Calculated properties

ωB97X-D3(BJ) run on gaseous SiF3(OH)⁻, doublet, anion of: trifluoro(hydroxy)silane (remark: the ion is at best metastable) finished: highest F Hirshfeld spin population = 0.11, Hirshfeld spin population on the hydroxo ligand = 0.04
ωB97X-D3(BJ) run on gaseous WF5(OtBu)⁻, doublet, anion of: (tert-butoxo)pentafluorotungsten finished: highest F Hirshfeld spin population = 0.06, OtBu Hirshfeld spin population = -0.01